Formula; System; Method; Remark; Result
wurtzite AlN with Zn on 12.5% of the cation sites and Zr on 12.5% of the cation sites; stress-free, one quasi-random Al36Zn6Zr6N48 cell; r²SCAN+rVV10; -; "mean q_B(Al) 2.50 e; mean q_B(Zr) 2.30 e; mean q_B(Zn) 1.09 e; mean q_B(N) -2.30 e"
isolated neutral S–Tc diatomic system; lowest state found, head-on (180° c.m. scattering), c.m. energies; scalar-relativistic Hartree-Fock; not checked against measurements; "minimum approach distance at an energy of 1000 eV 0.542 Å; minimum approach distance at an energy of 3000 eV 0.370 Å"
third transition state in the aqueous cleavage of the Si-N bond of Si(NH2)2(OH)-NHSiH3 (a cluster model of silicon nitride) by HF with acetic acid; "3 further explicit waters, etchant at 1 mol/L, its parts already together, associative path; at this point: Si-O forms"; ωB97M-V/SMD//B3LYP-D4; -; "Wiberg bond index of the Si–N bond to the leaving group 0.71; IAO-derived charge of the silicon center 1.82 e; IAO partial charge of the leaving nitrogen atom -1.20 e; WBI(Si–O, forming) 0.18"
aqueous Si(OSiH₃)(OH)₂-OSiH₃ + H₂PO₄⁻ reaction (Si–O cleavage, SiO₂ cluster model); 3 added explicit waters, c(etchant) = 1 mol/L, along the associative path; r²SCAN-D4/SMD//B3LYP-D4; this method missed its lab check; "free energy of activation ΔG_act (25 °C, max. rise from reactants or any prior minimum) 46.3 kJ mol⁻¹; log10 k (Eyring, per bond, k in s⁻¹, 25 °C, 1 M etchant) 4.7"